Computed values

Formula  Symmetry  Case  Theory  Remark  Result
α-Al2O3  R-3c  La on Al's site next to Y on Al's site, in its lowest form at each charge  DD-r2SCAN  not checked against measurements  (2+/+) double donor level above the valence band 1.43 eV; linear pressure coefficient of ε(+2/+1) − E_VBM -10 meV/GPa; pressure coefficient of the depth of the (+2/+1) charge transition level below the conduction band edge 61 meV/GPa
GaN(10-10) with one NH2 on each top Ga and one H on each top N, after adsorption of 6.1 HCl per nm²  -  removal of one surface atom as NH3(g), 0.99 nm² cell  r2SCAN+rVV10  not checked against measurements; an upper bound  energy of removal at the most favourable site found, using surface ligands where any are needed 0.71 eV